IrMn (Pm-3m), on the lattice of IrAl by BLYP → density of states within about 0.2 eV of the Fermi level 0.861 states/eV per atom, mean Fermi velocity 3.412 10⁵ m/s, spin polarisation near the Fermi level 78.16 %, largest spin moment on one atom 3.280 μB
TaMoS4 (P-6m2), -1% biaxial strain in the (0001) plane by LDA → density of states within about 0.2 eV of the Fermi level 0.393 states/eV per atom
tetragonal BaO<sub>6</sub>Pb<sub>2</sub>Sr (P4/mmm) by r²SCAN → density of states within about 0.2 eV of the Fermi level 0.173 states/eV per atom
rhombohedral CN<sub>3</sub>Ti<sub>4</sub> (R-3m) by PBE → density of states within about 0.2 eV of the Fermi level 0.379 states/eV per atom
cubic Cu<sub>2</sub>NiTi (F-43m) by PBE → density of states within about 0.2 eV of the Fermi level 0.902 states/eV per atom, mean Fermi velocity 3.175 10⁵ m/s
trigonal PtSeTe (P3m1) by rev-vdW-DF2 → density of states within about 0.2 eV of the Fermi level 0.347 states/eV per atom, mean Fermi velocity 5.062 10⁵ m/s
6R-calcium disilicide (R-3m) by r²SCAN → density of states within about 0.2 eV of the Fermi level 0.147 states/eV per atom
orthorhombic TiSi (titanium monosilicide) (Cmmm), +1.5% uniaxial strain along [001] by LDA → density of states within about 0.2 eV of the Fermi level 0.547 states/eV per atom, energy relative to the unstrained cell 1.618 meV/atom, uniaxial stress, positive in tension 2.739 GPa
orthorhombic GePt<sub>2</sub>Si (Pmc2<sub>1</sub>) by r²SCAN → density of states within about 0.2 eV of the Fermi level 0.224 states/eV per atom
orthorhombic CN<sub>3</sub>Nb<sub>2</sub>Ti<sub>2</sub> (Pmmm), +0.5% uniaxial strain along [010] by optB88-vdW → density of states within about 0.2 eV of the Fermi level 0.406 states/eV per atom
tetragonal AgAlCo (I4mm) by PBEsol → density of states within about 0.2 eV of the Fermi level 0.482 states/eV per atom
tetragonal PbSn (I-4m2) by PBE+SOC → density of states within about 0.2 eV of the Fermi level 0.578 states/eV per atom, mean Fermi velocity 10.51 10⁵ m/s
tetragonal Co<sub>2</sub>KO<sub>6</sub>Sc (P4/mmm) by PBEsol → density of states within about 0.2 eV of the Fermi level 0.486 states/eV per atom, spin polarisation near the Fermi level -18.38 %, largest spin moment on one atom 0.954 μB
rhombohedral BiLaO<sub>6</sub>Ru<sub>2</sub> (R3) by BLYP → density of states within about 0.2 eV of the Fermi level 0.627 states/eV per atom, spin polarisation near the Fermi level -68.75 %, largest spin moment on one atom 0.643 μB
cubic Ge (germanium) (Ia-3) by PBE → density of states within about 0.2 eV of the Fermi level 0.199 states/eV per atom, energy relative to the P63/mmc structure 127.8 meV/atom
HfZr (P-6m2), -1.5% biaxial strain in the (0001) plane by TPSS → density of states within about 0.2 eV of the Fermi level 0.949 states/eV per atom, mean Fermi velocity 3.253 10⁵ m/s
fluorite-type PtSn<sub>2</sub>, -2.4% biaxial strain in the (001) plane, other dimensions held by PBE → density of states within about 0.2 eV of the Fermi level 0.345 states/eV per atom, mean Fermi velocity 8.835 10⁵ m/s, mean in-plane stress, positive in tension -5.253 GPa
tetragonal Ba<sub>2</sub>FeNbO<sub>6</sub> (barium iron niobate) (P4/mmm) by SCAN (remark: not the ground state) → density of states within about 0.2 eV of the Fermi level 0.135 states/eV per atom, spin polarisation near the Fermi level -47.39 %, largest spin moment on one atom 4.002 μB
Pd2GeSi (P21), -1.6% biaxial strain in the (001) plane by PBEsol → density of states within about 0.2 eV of the Fermi level 0.294 states/eV per atom, energy relative to the unstrained cell 2.831 meV/atom, mean in-plane stress, positive in tension -1.930 GPa
cubic LuNi<sub>4</sub>Sn (F-43m), +1% biaxial strain in the (001) plane, other dimensions held by PBEsol → density of states within about 0.2 eV of the Fermi level 0.864 states/eV per atom, energy relative to the unstrained cell 2.760 meV/atom, mean in-plane stress, positive in tension 3.313 GPa
trigonal FeGe<sub>2</sub>SeTe<sub>2</sub> (P3m1) by PBEsol (remark: not the ground state) → density of states within about 0.2 eV of the Fermi level 0.950 states/eV per atom, spin polarisation near the Fermi level -61.23 %, largest spin moment on one atom 2.848 μB
cubic AlCuIr (F-43m) by PBEsol → density of states within about 0.2 eV of the Fermi level 0.446 states/eV per atom, mean Fermi velocity 4.967 10⁵ m/s
hexagonal MoN<sub>2</sub>Nb (P-6m2), at 5 GPa by PBEsol → density of states within about 0.2 eV of the Fermi level 0.428 states/eV per atom, mean Fermi velocity 5.078 10⁵ m/s
orthorhombic AuBiCr<sub>2</sub>O<sub>6</sub> (Pmm2) by PBEsol → density of states within about 0.2 eV of the Fermi level 0.341 states/eV per atom, spin polarisation near the Fermi level 99.23 %, largest spin moment on one atom 1.911 μB